self-trapped holes (a peroxide at charge +2) in amorphous Ga-Zn oxide (Ga:Zn = 1:2), on atoms within a few Å of an O site at the top of the valence band, originally bonded to Zn at 1.86 Å, Zn at 1.87 Å, Zn at 1.87 Å | HSE06 (remark: a learned potential made the glass; not checked against measurements, and a related check on crystals missed; one site in one model) | (+2/0) level's depth below the conduction band minimum: 2.45 eV | (+2/0) level relative to the valence band maximum: 0.10 eV
Gd-doped layered hexagonal GaN (4.17% of cation sites, layers held flat), zero external stress, random alloy modelled by one Ga₄₆Gd₂N₄₈ SQS | LDA (remark: not checked against measurements) | a-axis lattice constant: 3.311 Å | cell length c: 4.674 Å
cyclo[C(CH₂)CCCCHCH]_ad + O_ad → cyclo[C(CH)CCCCHCH]_ad + OH_ad on the (101̄5) surface of Ru | harmonic transition-state theory on RPBE//rev-vdW-DF2 | log10 k_fwd (s⁻¹ per site, unit coverages) at 200 °C: -2.7 | log10 k_fwd (s⁻¹ per site, unit coverages) at 300 °C: 0.1 | log10 k_fwd (s⁻¹ per site, unit coverages) at 400 °C: 2.1 | common logarithm of the rate constant of the back reaction in s⁻¹ per site, at 300 °C and unit coverages: 4.3
gaseous PMe3, name: trimethylphosphine | CCSD(T)//ωB97X-D3(BJ) (remark: not checked against measurements) | adiabatic ionization energy: 7.85 eV
CH₃-functionalized a-SiO₂ with 4.1 Si-CH₃ sites per nm², B atom (in BF2; bonded to 2 F, and to C of the surface) of reacted BF3 (split into CH3BF2 (with CH3 from the slab, with no bond to the surface) and F (on Si)), adsorbate coverage of 0.69 per nm² | r2SCAN on r2SCAN+rVV10 geometries (remark: one small patch, and a learned potential made the glass; other products may be lower) | Bader effective charge of boron in the ground state: 2.27 e | atoms-in-molecules (AIM) charge on B with the core vacancy present and its charge counted: 1.55 e | ΔN_Bader of the adsorbate (core-hole state minus ground state, overestimates charge transfer): 1.19
bixbyite indium oxide, Al dopant on an In site, on In bonded to 6 O at 2.18 Å on average, magnetization 1 μB per cell at charge +1 and 0 μB per cell at charge 0, not the lowest-energy form at charge +1 | HISS (remark: the host itself traps this carrier about as well; this method missed its lab check) | (+1/0) level relative to the valence band maximum: 0.81 eV | donor ionization energy (+1/0): 2.74 eV
Ge(111) surface with H termination, reaction SiH3(g) + H* → SiH4(g) (abstraction by a radical) at a surface Ge atom, surface cell area 1.25 nm² | rev-vdW-DF2//r2SCAN+rVV10 (remark: not checked against measurements) | net reaction energy including product desorption, from separated reactants to separated products: -0.95 eV
OH-terminated 4H-SiC(0001) (one OH per surface Si atom), Hf atom (bonded to 4 O, and to 3 O of the surface) of intact adsorbed Hf(OMe)4, adsorbate coverage of 1.02 per nm² | r2SCAN+rVV10 (remark: an idealized termination) | shortest Hf-O bond distance: 1.96 Å | max. Hf-O bond distance: 2.04 Å | shortest Hf(adsorbate)–O(surface) bond length: 2.39 Å | d_max(Hf–O_surf): 2.41 Å | z − z(top heavy atom of the adsorbate-free surface): 1.7 Å
interstitial H near the interfaces of the Si(001)/SiO₂/HfO₂ stack, 1.0 Å into the Si from interface 1, the upper (001) face of Si against SiO2, bonded to 2 Si at charge +1, bonded to 1 Si at charge -1, Fermi level at the VBM of Si, against H2 molecules | HSE06 (remark: one site in one model; not checked against measurements) | formation energy, charge state +1: 0.53 eV
pristine W(110), reaction MoCl5 → MoCl4* + Cl* at a full inhibitor layer of trimethoxy(propyl)silane (bound by Si(nPr)(OMe)3 → SiC5H13O2* + CH2O* + ½ H2; 2.0 per nm²), 1.48 nm² surface unit cell | optB88-vdW//r2SCAN+rVV10 (remark: not checked against measurements; an unconfirmed saddle; the reference layer relaxed to a lower form) | energy of the transition state with respect to the separated reactants: -1.65 eV | ΔE‡ (from the adsorbed state): 0.84 eV | change in transition-state energy due to the inhibitor (inhibited − uninhibited, most favorable site on each): 4.35 eV
aluminum self-interstitial diffusion along a symmetrical Σ5 (210)/[001] tilt boundary in CsCl-structured NiAl | r2SCAN (remark: not checked against measurements; the defect's lowest form includes an antisite, and might come apart) | E_segr vs the same defect in bulk NiAl (<0 = bound): -3.92 eV
gaseous FeF(CO)4⁺, quintet, cation of: tetracarbonylfluoroiron | ωB97X-D3(BJ) (remark: a ground state's spin is unsure) | ∠(C–Fe–F)_max: 114 deg
w-AlN with 6.25% O on the anion sublattice and 2.08% compensating vacancies on the cation sublattice, (0001) film at +2% biaxial strain, Al47N45O3 cell, single domain | r2SCAN+rVV10 (remark: not checked against measurements) | e33: 1.88 C/m2 | e31: -0.56 C/m2 | e15: -0.20 C/m2 | effective thin-film piezoelectric coefficient e31,f: -1.20 C/m2
pre-reaction complex of the gas-phase reaction SiCl₃(CH₂CH₂CH₃) + Si(OH)(OSiH₃)₃ → SiCl₂(OH)(CH₂CH₂CH₃) + SiCl(OSiH₃)₃, singlet; second reactant: a molecular model of a lone silanol; surface modeled: silica | ωB97X-D3(BJ) | r(Si–Cl) of the scissile bond: 2.04 Å | MBO(Si–Cl) for the bond broken during the reaction: 1.15 | r(Si–O) of the scissile bond: 1.64 Å | MBO(Si–O) for the bond broken during the reaction: 1.26 | d(Si–O) for the bond formed by the reaction: 3.56 Å | MBO(Si–O) for the bond formed during the reaction: 0.03
2×1-reconstructed Si(001), otherwise H-terminated, reaction SnCl4(g) → SnCl3* + Cl* (dissociative adsorption) at the two atoms of one dimer (bare Ge and bare Ge), surface cell area 2.36 nm² | r2SCAN+rVV10 | zero-point correction to ΔE_rxn, from the separated reactants to the product: 0.03 eV
tantalum disilicide in P6₂22, hexagonal, W impurity, chemical potentials bounded by the elemental phases or spontaneous vacancy formation, competing compounds not considered | r2SCAN (remark: this method missed its lab check; this route is in doubt) | Q (V_Ta mechanism, equilibrium, Ta-rich, from the most stable site): 9.24 eV | activation energy for Ta-vacancy-mediated diffusion at equilibrium under Si-rich conditions, referenced to the most stable site: 7.87 eV
reaction Rh(C2H4)2(Cp)* → Rh(C2H4)(Cp)* + C2H4* on Si-terminated MnP-type RhSi(011) (axes b < a < c) | harmonic transition-state theory on optB88-vdW//rev-vdW-DF2 (remark: the same calculation in rev-vdW-DF2 missed its lab check on barriers) | log10 k_fwd (s⁻¹) at 200 °C: 10.0 | log10 k_fwd (s⁻¹) at 300 °C: 10.8 | log10 k_fwd (s⁻¹) at 400 °C: 11.3 | common logarithm of the rate constant of the back reaction in s⁻¹ per site, at 300 °C and unit coverages: -3.6 | reactive sticking coefficient at 300 °C (log10): 0.0
polar Pca2₁ phase of ZrO₂ with 12.5 cat.% Te, 0 GPa, Zr₂₈Te₄O₆₄ quasirandom supercell, single configuration, single domain, 1-axis on the long axis, 3-axis on the polarization vector as defined from cubic fluorite | PBEsol (remark: not checked against measurements) | e33: -0.88 C/m2 | e31: -1.50 C/m2 | e32: -1.28 C/m2 | e15: -0.40 C/m2 | e24: 0.69 C/m2
Y₂O₃ (amorphous), reaction Y-O + HF → Y-F + H-O of one molecule with one Y-O bond, at one 3.91 Å bond picked for a low transition state, with the attacked Y bonded to 5 O, and the leaving O to 3 Y at angles of 81°, 89° and 136° to the bond, in the product | r2SCAN+rVV10 (remark: a learned potential made the glass; other bonds change too; the molecule falls apart with no barrier; the attacked bond doesn't fully break) | distance between the attacked Y and the leaving O: 4.03 Å | distance between the attacked Y and the F of the molecule: 2.33 Å | F(molecule)–H(transferred) distance: 1.44 Å | distance between the leaving O and the transferred H: 1.01 Å
O_Rh in RhAl(110) (Al/Rh-terminated, site depth 2.3 Å), O moves off-site on relaxation | rev-vdW-DF2 (remark: this method missed its lab check on pure metals; metastable, as the impurity lies over 1 eV lower away from the site; reference state: run without spin, though it may be magnetic) | segregation energy E_seg with respect to the same type of site at a depth of 4.3 Å (negative if this site is favoured): -0.45 eV
bare tetragonal W2N(001), of the β-Mo2N type, reaction RuO4 → RuO3* + O*, 1.46 nm² surface unit cell | r2SCAN+rVV10 (remark: other bonds change too; the saddle may be that of another motion; the slab has a lower form) | dTS(Ru–O) of the bond cleaved in the reaction: 3.77 Å | lower bound on ν_imag of the transition state: 114 1/cm | zero-point energy correction to the transition-state energy relative to the separated reactants: -0.02 eV
rutile TiO2 with 2 Al for Ti and 1 O vacancy in 24 formula units, lowest arrangement found, stress-free | HSE06 on r2SCAN+rVV10 geometries (remark: not checked against measurements) | energy relative to 0.917 rutile TiO2 + 0.042 corundum Al2O3: 68.7 meV per formula unit
H-terminated Si(100)-(2×1) (one H per dimer atom), C atom (in C13H17HfO; bonded to 3 H and C; 6.1 Å above the adsorbate-free surface's top heavy atom) of the adsorbed product of the step Si-H* + Hf(MeCp)2Me(OMe) → Si-Hf(MeCp)2(OMe)* + CH4, adsorbate coverage of 0.85 per nm² | r2SCAN ΔSCF on r2SCAN+rVV10 geometries (remark: its lab check passed, but had no case like this; the product may have lower forms) | C 1s core-electron binding energy (CEBE) from the adsorbate-free substrate's vacuum level on a scale anchored to one measured line: 290.71 eV
amorphous In-Ga-Zn oxide (In:Ga:Zn = 1:1:2), In atom (bonded to 6 O; 3.69 Å from the defect) at an O vacancy (charge 0; the missing O was bonded to 1 In, 1 Ga and 2 Zn; nearest metals In at 1.5 Å, Zn at 2.2 Å, Zn at 2.3 Å, Ga at 2.7 Å and Zn at 3.5 Å) | HSE06 on r2SCAN geometries (remark: such values missed their lab check, which had only other elements; a learned potential made the glass) | nuclear quadrupole interaction constant C_Q(¹¹⁵In): 247 MHz